First-principles data

Within PET-OMat-S (machine-learned potential), CoCu (P-6m2) is found to have a K_0 of 171 GPa.